Task: estimate the PBEsol on HSE06 geometries result for Nb_Zr in baddeleyite (ZrO2) (charge -1, spin 1, about C1 symmetry, nucleus: O with 2 Zr at 2.01 to 2.09 Å and 1 Nb at 2.13 Å, 2.13 Å from the atom with the most spin).
Answer: isotropic ¹⁷O hyperfine constant A_iso 3.59 MHz, ¹⁷O anisotropic HFCC A_aniso (A∥ = A_iso + 2A_aniso) 1.24 MHz, ¹⁷O C_Q -1.46 MHz and atomic spin population (Voronoi partitioning) 0.069 electrons

Task: estimate the DD-PBE0 on HSE06 geometries result for C on Si's site next to Zr on Si's site in α-quartz SiO2 [P3221] (charge -1, spin 1/2, about C1 symmetry, nucleus: O with 1 C at 1.31 Å and 1 Zr at 2.00 Å, 1.31 Å from the atom with the most spin) (remark: a lower, rearranged state exists).
Answer: isotropic ¹⁷O hyperfine constant A_iso -71.7 MHz, ¹⁷O anisotropic HFCC A_aniso (A∥ = A_iso + 2A_aniso) -17.0 MHz, ¹⁷O C_Q -7.97 MHz and atomic spin population (Voronoi partitioning) 0.093 electrons

Q: What does PBEsol on HSE06 geometries give for a nearest-neighbor La_Hf–Al_Hf pair in ordered Hf0.5Zr0.5O2 [Pc, no. 7] (polar orthorhombic phase, Hf and Zr in alternate (001) planes, charge -1, spin 1/2, about C1 symmetry, nucleus: O with 1 Al at 1.88 Å, 1 Zr at 2.28 Å and 1 La at 2.60 Å, with the most spin) (remark: this charge is never the stable one)?
A: The isotropic ¹⁷O hyperfine constant A_iso is -38.1 MHz, the ¹⁷O anisotropic HFCC A_aniso (A∥ = A_iso + 2A_aniso) is -79.6 MHz, the ¹⁷O C_Q is -7.67 MHz and the atomic spin population (Voronoi partitioning) is 0.526 electrons.

Task: estimate the PBEsol on HSE06 geometries result for Co_Ti in rutile TiO2 [P42/mnm, no. 136] (charge +1, spin 1, about C1 symmetry, nucleus: O with 3 Ti at 1.90 to 2.02 Å, 2.83 Å from the atom with the most spin) (remark: this charge is never the stable one).
Answer: isotropic ¹⁷O hyperfine constant A_iso -0.67 MHz, ¹⁷O anisotropic HFCC A_aniso (A∥ = A_iso + 2A_aniso) -1.34 MHz and atomic spin population (Voronoi partitioning) 0.015 electrons

Q: What does DD-PBE0 on HSE06 geometries give for La on Hf's site next to Nb on Hf's site in monoclinic HfO2 [P21/c] (charge +1, spin 1/2, about C1 symmetry, nucleus: O with 2 Hf at 2.04 to 2.09 Å, 1 O at 2.09 Å and 1 La at 2.35 Å, 2.09 Å from the atom with the most spin)?
A: The isotropic ¹⁷O hyperfine constant A_iso is -54.5 MHz, the ¹⁷O anisotropic HFCC A_aniso (A∥ = A_iso + 2A_aniso) is -77.2 MHz, the ¹⁷O C_Q is -7.61 MHz and the atomic spin population (Voronoi partitioning) is 0.464 electrons.

Q: What does HSE give for Ni_Al in corundum (Al2O3) (charge -2, spin 1/2, about C1 symmetry, nucleus: O with 3 Al at 1.78 to 1.86 Å and 1 Ni at 1.98 Å, 1.98 Å from the atom with the most spin)?
A: The isotropic ¹⁷O hyperfine constant A_iso is -9.76 MHz, the ¹⁷O anisotropic HFCC A_aniso (A∥ = A_iso + 2A_aniso) is -2.74 MHz, the ¹⁷O C_Q is 2.11 MHz, the η_EFG is 0.80, the atomic spin population (Voronoi partitioning) is 0.007 electrons and the N_s↑ − N_s↓ in the atom's PAW sphere is 0.001 electrons.

Task: estimate the HSE result for Tc_In in cubic In2O3 (charge +3, spin 1/2, on the In site with 6 O at a mean 2.19 Å, about C2 symmetry, nucleus: O with 1 Tc at 1.78 Å and 1 In at 2.40 Å, 1.78 Å from the atom with the most spin, mean of 2 alike).
Answer: isotropic ¹⁷O hyperfine constant A_iso 0.92 MHz, ¹⁷O anisotropic HFCC A_aniso (A∥ = A_iso + 2A_aniso) -5.44 MHz, atomic spin population (Voronoi partitioning) -0.009 electrons and net p-electron spin within the atom's projector augmented-wave sphere -0.018 electrons

Q: What does HSE give for a nearest-neighbor Si_Ge–Ga_Ge pair in rutile GeO2 [P42/mnm, no. 136] (charge 0, spin 1/2, about Cs symmetry, nucleus: O with 3 Ge at 1.86 to 1.92 Å, 2.6 Å from the atom with the most spin, mean of 2 alike)?
A: The isotropic ¹⁷O hyperfine constant A_iso is -2.00 MHz, the ¹⁷O anisotropic HFCC A_aniso (A∥ = A_iso + 2A_aniso) is -4.35 MHz, the ¹⁷O C_Q is 7.68 MHz, the η_EFG is 0.05, the atomic spin population (Voronoi partitioning) is 0.021 electrons and the net p-electron spin within the atom's projector augmented-wave sphere is 0.019 electrons.

Q: What does DD-PBE0 on HSE06 geometries give for a nearest-neighbor V_In–W_In pair in InGaZnO4 [P2/m, no. 10] (Ga and Zn ordered in rows, charge -1, spin 1/2, on the In site with 6 O at a mean 2.19 Å and the In site with 6 O at a mean 2.19 Å, about C1 symmetry, nucleus: O with 1 W at 2.03 Å, 1 Zn at 2.03 Å and 2 In at 2.21 to 2.22 Å, 2.03 Å from the atom with the most spin) (remark: sensitive to the k-mesh)?
A: The isotropic ¹⁷O hyperfine constant A_iso is -5.16 MHz, the ¹⁷O anisotropic HFCC A_aniso (A∥ = A_iso + 2A_aniso) is -4.23 MHz, the ¹⁷O C_Q is 1.00 MHz and the atomic spin population (Voronoi partitioning) is 0.041 electrons.

Q: What does DD-PBE0 on HSE06 geometries give for Pb_Ga in beta-Ga2O3 [C2/m, no. 12] (charge 0, spin 1/2, on the Ga site with 6 O at a mean 2.00 Å, about Cs symmetry, nucleus: O with 2 Ga at 1.83 to 1.93 Å and 1 Pb at 2.20 Å, 2.2 Å from the atom with the most spin, mean of 2 alike) (remark: this charge is never the stable one)?
A: The isotropic ¹⁷O hyperfine constant A_iso is -87.7 MHz, the ¹⁷O anisotropic HFCC A_aniso (A∥ = A_iso + 2A_aniso) is -24.3 MHz, the ¹⁷O C_Q is 4.57 MHz and the atomic spin population (Voronoi partitioning) is 0.144 electrons.

Q: What does DD-PBE0 on HSE06 geometries give for Hg_Sn in rutile SnO2 [P42/mnm, no. 136] (charge +1, spin 1/2, about C2h symmetry, nucleus: O with 1 Hg at 2.04 Å and 2 Sn at 2.11 Å, 3.01 Å from the atom with the most spin, mean of 2 alike)?
A: The isotropic ¹⁷O hyperfine constant A_iso is -8.41 MHz, the ¹⁷O anisotropic HFCC A_aniso (A∥ = A_iso + 2A_aniso) is -5.95 MHz, the ¹⁷O C_Q is -11.2 MHz and the atomic spin population (Voronoi partitioning) is 0.031 electrons.

Q: What does PBEsol on HSE06 geometries give for a nearest-neighbor H_i–Zr_Y pair in cubic Y2O3 (charge -1, spin 1/2, on the Y site with 6 O at a mean 2.28 Å, about C1 symmetry, nucleus: O with 1 Zr at 2.18 Å and 3 Y at 2.25 to 2.30 Å, 2.18 Å from the atom with the most spin)?
A: The isotropic ¹⁷O hyperfine constant A_iso is -7.70 MHz, the ¹⁷O anisotropic HFCC A_aniso (A∥ = A_iso + 2A_aniso) is -3.30 MHz, the ¹⁷O C_Q is -1.06 MHz and the atomic spin population (Voronoi partitioning) is 0.056 electrons.

Q: What does PBEsol on HSE06 geometries give for Hg_Ti in tetragonal SrTiO3 (charge -1, spin 1/2, about C1 symmetry, nucleus: O with 1 Ti at 1.76 Å, 1 Hg at 2.26 Å and 3 Sr at 2.48 to 2.88 Å, 2.26 Å from the atom with the most spin) (remark: this charge is never the stable one; some of the distortion may be the host's own)?
A: The isotropic ¹⁷O hyperfine constant A_iso is 4.38 MHz, the ¹⁷O anisotropic HFCC A_aniso (A∥ = A_iso + 2A_aniso) is 0.20 MHz, the ¹⁷O C_Q is 1.14 MHz and the atomic spin population (Voronoi partitioning) is -0.003 electrons.

Q: What does DD-PBE0 on HSE06 geometries give for Cu on Zn's site next to N on O's site in wurtzite ZnO [P63mc] (charge -1, spin 1/2, about C3v symmetry, nucleus: O with 3 Zn at 1.95 Å and 1 Cu at 2.04 Å, 2.04 Å from the atom with the most spin, mean of 3 alike)?
A: The isotropic ¹⁷O hyperfine constant A_iso is -10.8 MHz, the ¹⁷O anisotropic HFCC A_aniso (A∥ = A_iso + 2A_aniso) is -5.03 MHz, the ¹⁷O C_Q is 0.95 MHz and the atomic spin population (Voronoi partitioning) is 0.026 electrons.

Q: What does DD-PBE0 on HSE06 geometries give for a nearest-neighbor Y_Hf–F_O pair in zircon-type HfSiO4 (charge -1, spin 1/2, about Cs symmetry, nucleus: O with 1 Si at 1.64 Å and 2 Hf at 2.12 to 2.18 Å, 2.88 Å from the atom with the most spin) (remark: this charge is never the stable one)?
A: The isotropic ¹⁷O hyperfine constant A_iso is -65.9 MHz, the ¹⁷O anisotropic HFCC A_aniso (A∥ = A_iso + 2A_aniso) is -7.65 MHz, the ¹⁷O C_Q is -2.70 MHz and the atomic spin population (Voronoi partitioning) is 0.068 electrons.

Task: estimate the HSE result for a nearest-neighbor C_N–C_N pair in sinoite (Si2N2O) (charge -1, spin 1/2, about C1 symmetry, nucleus: O with 2 Si at 1.61 to 1.63 Å, 2.79 Å from the atom with the most spin).
Answer: isotropic ¹⁷O hyperfine constant A_iso -12.8 MHz, ¹⁷O anisotropic HFCC A_aniso (A∥ = A_iso + 2A_aniso) -2.06 MHz, ¹⁷O C_Q -5.24 MHz, η_EFG 0.12, atomic spin population (Voronoi partitioning) 0.012 electrons and N_s↑ − N_s↓ in the atom's PAW sphere 0.002 electrons

Q: What does r2SCAN on HSE06 geometries give for a nearest-neighbor Ti_Mg–Al_Mg pair in MgO [Fm-3m, no. 225] (charge +1, spin 1, about C2v symmetry, nucleus: O with 1 Al at 1.96 Å, 4 Mg at 2.08 to 2.30 Å and 1 Ti at 2.16 Å, 2.16 Å from the atom with the most spin, mean of 2 alike) (remark: in a test radical the isotropic part was over 25% off the all-electron value)?
A: The isotropic ¹⁷O hyperfine constant A_iso is -1.32 MHz and the ¹⁷O anisotropic HFCC A_aniso (A∥ = A_iso + 2A_aniso) is 0.98 MHz.